First-principles data

Calculations on α-tungsten trioxide in No. 129 with r²SCAN (remark: doubtful) yield a shortest W–X distance (X any atom) of 1.739 angstrom.